Formula & Space group & System & Theory & Result \\
\hline
Ge₂SSe & Pmn2₁ & - & DFT (LDA) & K_0 41 GPa \\
Sn₂La₃Ca₃ & Pmmm & ε_biax = -1.5% in the (001) plane & optB88-vdW & V/N 32.2 Å³ per atom \\